crystal & symmetry & method & remark & net magnetic moment [μB per atom] \\
\hline
Mo5N9 & P-6m2 & DFT (r2SCAN) & - & 0.00 \\
nickel hafnium tungsten oxide NiHfW$_3$O$_{12}$ & Pna2$_1$ & hybrid DFT (HSE06) & - & 0.00 \\
Cu$_3$Ge$_5$P$_6$ & I$\bar{4}$3m & r²SCAN+rVV10 & - & 0.00 \\
Ce4NiSb4 & P-43m & DFT (r2SCAN) & the magnetic order is undecided & 0.43 \\
Hf$_2$GeTe$_2$ & R$\bar{3}$m & DFT (r2SCAN) & - & 0.00 \\
MgInAl$_2$AsSe$_4$ & P1 & r²SCAN+rVV10 & - & 0.00 \\
Be2SeS & R3m & hybrid DFT (HSE06) & - & 0.00 \\
intermetallic Ni$_6$ZnGa$_5$ & P$\bar{6}$m2 & DFT (r2SCAN) & - & 0.00 \\
Ni16Ag3Sn3As7 & R3m & DFT (r2SCAN) & - & 0.00 \\
CdSiTe$_3$ & P4$_2$/mnm & r²SCAN+rVV10 & - & 0.00 \\
GeTe2 & P-3m1 & r²SCAN+rVV10 & - & 0.00 \\
KCuU$_2$V$_2$O$_{12}$ & P2$_1$/c & r²SCANh & - & 0.00 \\
intermetallic Sc$_2$CuAl$_3$ & R$\bar{3}$m & DFT (r2SCAN) & the magnetic order is undecided & 0.00 \\
yttrium molybdenum oxide Y$_2$Mo$_3$O$_{12}$ & C2/c & hybrid DFT (HSE06) & - & 0.00 \\
Cs4Ag2TaSbTe8 & C2, No. 5 & r²SCAN+rVV10 & - & 0.00 \\
vanadium iron ruthenium telluride V$_2$Fe$_2$RuTe & I4/mmm & r²SCANh & the magnetic order is undecided & 0.34 \\